Calculated properties

| Compound | Symmetry | Case | Functional | Remark | Result |
|---|---|---|---|---|---|
| Pd2Na | P63/mmc | +2.4% biaxial strain in the (0001) plane, other dimensions held | PET-MAD-S 1.6 (machine-learned potential) | - | energy relative to the unstrained cell 11.79 meV/atom; mean in-plane stress, positive in tension 4.119 GPa |
| rhombohedral SnSi4C5 | R3m | shear strain of +4.5% between the [1-100] and [0001] directions | PET-OMAD-S (machine-learned potential) | - | energy relative to the unstrained cell 8.449 meV/atom; shear stress 5.159 GPa |
| orthorhombic PtPdSi2 | Pmn21 | -2% biaxial strain parallel to (001) | PET-OMat-S (machine-learned potential) | - | energy relative to the unstrained cell 9.085 meV/atom; mean in-plane stress, positive in tension -4.661 GPa |
| tetragonal IrCu7 | P4/mmm | uniaxial ε_[110] = +1.5%, ε⊥ = 0 | SevenNet-l3i5 (machine-learned potential) | - | energy relative to the unstrained cell 2.000 meV/atom; uniaxial stress, positive in tension 3.366 GPa |
| hexagonal TiMoN2 | P63/mmc | -3% biaxial strain parallel to (0001), zero out-of-plane strain | PET-OMat-S (machine-learned potential) | - | energy relative to the unstrained cell 41.51 meV/atom; mean in-plane stress, positive in tension -24.43 GPa |
| GeSb2S2Te2 | R3m | +3% biaxial strain in the (0001) plane, other dimensions held | rev-vdW-DF2 | doubtful | energy relative to the unstrained cell 15.38 meV/atom |
| GeSiO4 | Cmmm | +3% uniaxial strain along [010], other dimensions held | PBEsol | - | energy relative to the unstrained cell 11.07 meV/atom; uniaxial stress, positive in tension 13.62 GPa |
| 2H-CuInO2 | - | shear strain of +3.6% between the [11-20] and [0001] directions | PBEsol+D3 | - | energy relative to the unstrained cell 0.777 meV/atom; shear stress 0.524 GPa |
| monoclinic HfZrO4 | Pc | +1% biaxial strain parallel to (100) | MACE-MPA-0 (machine-learned potential) | - | energy relative to the unstrained cell 2.707 meV/atom; mean in-plane stress, positive in tension 3.551 GPa |
| rhombohedral Hf2Ti2CrC5 | R-3m | -2% biaxial strain parallel to (0001) | PET-OMat-S (machine-learned potential) | - | energy relative to the unstrained cell 13.45 meV/atom; mean in-plane stress, positive in tension -10.37 GPa |
| rock-salt TiN | Fm-3m | +2.4% biaxial strain in the (111) plane | PET-MAD-S 1.6 (machine-learned potential) | - | energy relative to the unstrained cell 14.45 meV/atom; mean in-plane stress, positive in tension 9.987 GPa |
| tetragonal FePtNi6 | P4/mmm | +3% uniaxial strain parallel to [110] | MACE-MPA-0 (machine-learned potential) | - | energy relative to the unstrained cell 7.474 meV/atom; uniaxial stress, positive in tension 6.416 GPa |